Simulation summary

At the optB88-vdW//rev-vdW-DF2 level, the surface reaction SiBr4(ads) → SiBr3(ads) + Br(ads) on C49-TiSi2(021) with Si termination (lattice parameters a < c < b) (remark: not checked against measurements) shows a reaction energy for separately adsorbed reactants and products of -1.34 eV. According to r2SCAN on r2SCAN+rVV10 geometries, the reaction B-O + HF → B-F + H-O of one molecule with one B-O bond in BPSG dielectric containing three boron and two phosphorus atoms per 14 silicon atoms (represented by Si28B6P4O75) (at one 1.37 Å bond picked for a low transition state, with the attacked B bonded to 3 O, and the leaving O to 1 B and 1 Si at an angle of 127° to the bond) (remark: the same calculation in r2SCAN+rVV10 missed its lab check on reaction energies; the glass is a bond-switching model) has a net reaction energy E_rxn (reference: molecule in vacuum and empty glass matrix, negative values favorable) of -0.47 eV. According to rev-vdW-DF2//r2SCAN+rVV10, the reaction [C2H5O]* + Mo(PhEt)2 → [C2H5O]Mo(PhEt)* + PhEt (Mo(PhEt)2 = bis(ethylbenzene)molybdenum) at a full inhibitor layer of ethanol (bound by EtOH → C2H5O* + ½ H2; 5.9 per nm²), less one molecule per cell, on bare molybdenum(110) (1.54 nm² cell) (remark: not checked against measurements; a structure isn't fully relaxed; the reference layer relaxed to a lower form; the separated products may be too high) has an overall reaction energy, separated reactants to separated products of 0.21 eV. According to r2SCAN+rVV10//rev-vdW-DF2, the reaction Ti(N(CH3)2)2(CH3)Cl* + H* → Ti(N(CH3)2)2Cl* + CH4* on Al-terminated γ-TiAl(110) (remark: this method puts whole depositions too far uphill; the slab's lower magnetic state isn't used) has a reaction energy for separately adsorbed reactants and products of -0.04 eV. According to rev-vdW-DF2, the reaction CH3N(C)CH2C(CH2)O* + O* → CH3N(C)CH2C(CH)O* + OH* on the Ni(111) surface (remark: not checked against measurements) has a reaction energy for separately adsorbed reactants and products of 0.25 eV. At the rev-vdW-DF2//r2SCAN+rVV10 level, the etch step (*Si)(*SiF)2SiF + F(g) → (*SiF)2SiF2 + *Si• (F• breaking the Si-Si back bond) on Si(110):F with one F per top Si (1.25 nm² cell) (remark: not checked against measurements) shows an energy of the product relative to the separated reactants of -3.67 eV. According to rev-vdW-DF2//r2SCAN+rVV10, the reaction MoCp2H2 → MoC10H10* + H* + H* (in which further bonds part too; MoCp2H2 = bis(cyclopentadienyl)dihydridomolybdenum) on bare tungsten(110) (1.13 nm² cell) (remark: not checked against measurements; other bonds change too; the path is probably at a poor site) has a ΔE_rxn (separated reactants → adsorbed products) of -3.88 eV. At the r2SCAN+rVV10 level, the reaction Hf(NMe2)4 → HfC8H24N4(H)* (in which the surface's O-H bond parts, with what it took from the surface in brackets; Hf(NMe2)4 = tetrakis(dimethylamido)hafnium) at a full inhibitor layer of CF3COOH (bound by CF3COOH + OH* → C2O2F3* + H2O; 4.2 per nm²), less one molecule per cell, on non-crystalline HfO2 with 6.7 surface OH groups per square nanometer (1.19 nm² cell) (remark: not checked against measurements; one patch of a glass that a learned potential made) shows a ΔE_rxn (separated reactants → adsorbed products) of -1.33 eV. At the rev-vdW-DF2 level, the reaction NbCp(CO)4* → Nb(cyclo[CCHCHCHCH])(CO)4* + H* on Si-terminated NbSi2(10-12) (remark: this method puts whole depositions too far uphill; the surface itself rearranges) shows a reaction energy for separately adsorbed reactants and products of -0.29 eV. According to rev-vdW-DF2, the reaction CpH* → (Cp)* + H* on Si-terminated tetragonal MoSi2(112) (remark: not checked against measurements; the surface itself rearranges) has a reaction energy for separately adsorbed reactants and products of 0.27 eV. According to r2SCAN+rVV10//rev-vdW-DF2, the reaction Ti(CH3CH(CH2)CH3)(N(CH3)2)2Cl* → Ti(N(CH3)2)2Cl* + CH3CH(CH2)CH3* on Al-terminated Al3Ti(110) (remark: this method puts whole depositions too far uphill) has a reaction energy for separately adsorbed reactants and products of -0.35 eV. At the optB88-vdW//rev-vdW-DF2 level, the reaction Ru(EtCp)* + O* → Ru* + cyclo[C(CH2CH3)(O)CHCHCHCH]* on Ru(0001) (remark: this method puts whole depositions too far uphill) shows a reaction energy for separately adsorbed reactants and products of 1.58 eV. According to r2SCAN+rVV10//rev-vdW-DF2, the reaction Si(CH3)(OC(CF3)(CHC(CF3)(O)))* → SiOC(CF3)(CHC(CF3)(O))* + CH3* on Ir(111) (remark: not checked against measurements) has a reaction energy for separately adsorbed reactants and products of 0.71 eV. According to r2SCAN+rVV10//rev-vdW-DF2, the reaction Rh(CH3)Cl2* + H* → RhCl2* + CH4* on the Rh(111) surface (remark: this method puts whole depositions too far uphill; the slab's lower magnetic state isn't used) has a reaction energy for separately adsorbed reactants and products of -0.01 eV. At the rev-vdW-DF2 level, the surface reaction cyclo[C(CH2)CHCHCHCH]* → cyclo[C(CH)CHCHCHCH]* + H* on a δ-Ni2Si(100) surface terminated by Ni (axes chosen so that b < a < c) (remark: not checked against measurements) shows a reaction energy for separately adsorbed reactants and products of 0.67 eV. According to RPBE//rev-vdW-DF2, loss of one F atom from adsorbed WOF to the surface, forming WO* and F*, on Si-terminated WSi2(112) in the tetragonal phase (remark: this method puts whole depositions too far uphill) has a reaction energy for separately adsorbed reactants and products of -0.55 eV. According to rev-vdW-DF2, CH2C(CH)NH2* → CH2C(C)NH2* + H* on the Mo/N-terminated β-Mo2N(001) surface (remark: not checked against measurements; the program warned about an electronic state) has a reaction energy for separately adsorbed reactants and products of -0.06 eV. According to RPBE//rev-vdW-DF2, the reaction CH3N* → CH2N* + H* on Si-terminated ZrSi2(021) (axes c < a < b) (remark: not checked against measurements) has a reaction energy for separately adsorbed reactants and products of 0.37 eV. According to r2SCAN+rVV10, the reaction [C4H7O]* + RuCp2 → C5H5* + [C4H7O]Ru(C5H5)* (RuCp2 = bis(cyclopentadienyl)ruthenium) at a full inhibitor layer of butanal (bound by butanal → C4H7O* + ½ H2; 5.6 per nm²), less one molecule per cell, on pristine (100) surface of TiN (1.78 nm² cell) (remark: not checked against measurements) has a ΔE_rxn (separated reactants → adsorbed products) of 1.52 eV. At the optB88-vdW//rev-vdW-DF2 level, the decomposition of adsorbed SiClN(C(CH3)(NCH3))(CH3) to adsorbed N,N'-dimethylacetamidinate and adsorbed SiCl over the Ni/Si-terminated (111) surface of NiSi (Me-amd: N,N'-dimethylacetamidinate) (remark: not checked against measurements) shows a reaction energy for separately adsorbed reactants and products of -0.71 eV. At the r2SCAN+rVV10//rev-vdW-DF2 level, the reaction of adsorbed SiN(CH3)2 with adsorbed H to give adsorbed HN(CH3)2 and adsorbed Si on the Si-terminated (10-12) surface of TaSi2 (remark: not checked against measurements) shows a reaction energy for separately adsorbed reactants and products of 0.34 eV. At the r2SCAN+rVV10//rev-vdW-DF2 level, the formation of CHOH* and H* from adsorbed CH2OH on (010)-oriented ScSi with Sc/Si surface termination (Miller indices for c < a < b) (remark: not checked against measurements) shows a reaction energy for separately adsorbed reactants and products of 0.76 eV. At the rev-vdW-DF2//r2SCAN+rVV10 level, the reaction O-H* + Hf(NEtMe)4 → O-Hf(NEtMe)3* + HNEtMe (Hf(NEtMe)4 = tetrakis(ethylmethylamido)hafnium) on dried non-crystalline SiO2 featuring exposed, strained Si sites and free OH groups at an areal density of 1.4 nm⁻² (1.45 nm² cell) (remark: not checked against measurements; one patch of a glass that a learned potential made; the path is probably at a poor site; the slab has a lower form) shows a ΔE_rxn (separated reactants → adsorbed products) of -2.04 eV, an overall reaction energy, separated reactants to separated products of -1.58 eV and an energy cost of desorbing the volatile by-product of 0.46 eV. According to rev-vdW-DF2, the reaction cyclo[C(CHCH2)CCHCHCH]* → cyclo[C(CH)CCHCHCH]* + CH2* on Si-terminated IrSi(011) (axes b < a < c) (remark: not checked against measurements) has a reaction energy for separately adsorbed reactants and products of 0.47 eV. At the r2SCAN+rVV10//rev-vdW-DF2 level, the reaction Ta(CH3O)3* → Ta(CH3O)2* + CH3O* on N-terminated ε-TaN(10-11) (remark: this method puts whole depositions too far uphill) shows a reaction energy for separately adsorbed reactants and products of -0.50 eV. At the ωB97M-V//r2SCAN+rVV10 level, the reaction C6H5S* + H* → PhSH at a full inhibitor layer of benzenethiol (bound by PhSH + NH2* → C6H5S* + NH3; 3.4 per nm²) on a-Si3N4 with 4.3 NH2/nm² and 4.3 NH/nm² (1.16 nm² cell) (remark: r2SCAN+rVV10 missed its lab check on layers' densities and losses; its edge-sharing tetrahedra may be unusually reactive; one patch of a glass that a learned potential made; the slab has a lower form) shows a reaction energy with products adsorbed of 3.01 eV, a reaction energy including product desorption of 3.95 eV and an energy cost of desorbing the volatile by-product of 0.94 eV. At the optB88-vdW//rev-vdW-DF2 level, cyclo[C(CH2CH3)(SiI3)CHCHCHCH]* → cyclo[C(CH2CH3)(SiI2)CHCHCHCH]* + I* on the Si-terminated (111) surface of NiSi2 (remark: not checked against measurements) shows a reaction energy for separately adsorbed reactants and products of -1.18 eV. According to r2SCAN+rVV10//rev-vdW-DF2, the reaction Zn(C2H5)(dmap)* → Zn(C2H5)* + dmap* on Cu(111) (dmap: 1-dimethylamino-2-propoxide) (remark: this method puts whole depositions too far uphill) has a reaction energy for separately adsorbed reactants and products of -0.34 eV. According to r2SCAN+rVV10, the reaction Si-H* + SiH4 → Si-SiH3* + H2 on (2×1)-reconstructed Si0.5Ge0.5(100) with each dimer atom capped by one H (1.22 nm² cell) (remark: not checked against measurements; one random arrangement of the alloy; other bonds change too) has a ΔE_rxn (separated reactants → adsorbed products) of -0.19 eV, an overall reaction energy, separated reactants to separated products of -0.17 eV and an energy cost of desorbing the volatile by-product of 0.02 eV. At the RPBE//rev-vdW-DF2 level, the decomposition step of surface-bound cyclic CH2CH2CH2CH2CH2CH to cyclic CH2CH2CH2CH2CHCH plus adsorbed H on Co(0001) (remark: not checked against measurements) shows a reaction energy for separately adsorbed reactants and products of -0.13 eV. At the HSE06-D3(BJ)//r2SCAN+rVV10 level, the reaction [C2H5O]* + MoOCl4 → Cl* + [C2H5O]MoOCl3 at a full inhibitor layer of ethanol (bound by EtOH + OH* → C2H5O* + H2O; 5.4 per nm²) on amorphous Al2O3 with 7.2 OH per nm² (1.11 nm² cell) (remark: not checked against measurements; one patch of a glass that a learned potential made; the slab has a lower form) shows a ΔE_rxn (separated reactants → adsorbed products) of -0.84 eV and an overall reaction energy, separated reactants to separated products of -0.60 eV. According to rev-vdW-DF2//r2SCAN+rVV10, the reaction BuSH → SBu* + H* (by S-H scission; BuSH = butanethiol) on H-terminated Ge(100)-(2×1), one H per surface dimer atom (1.28 nm² cell) (remark: not checked against measurements) has a ΔE_rxn (separated reactants → adsorbed products) of -0.39 eV.